First-principles data

1. ordered Sn0.75Ge0.25O2 [Immm], In on the Sn site (InSn) (site 2 of 2), substituted fraction x = 1/6: revPBE calculated maximum gap around the Fermi energy 1.174 eV, calculated HOMO-LUMO gap 0.000 eV
2. NaOH (sodium hydroxide) [Pbcm], neutral vacant H site (VH), cell size N_atoms = 24: r²SCAN M_tot per cell 1 μ_B, maximum local spin moment 0.710 μ_B
3. ordered Ge0.25Si0.75O2 [C2], neutral vacant Si site (VSi) (site 1 of 2), cell size N_atoms = 24: PW91 M_tot per cell 4 μ_B, maximum local spin moment 0.587 μ_B
4. galena (PbS) [Fm-3m], (110) surface, 10.4 Å film: PBE (remark: doubtful: it includes the strain energy of another functional's geometry) surface energy σ 0.4 J/m^2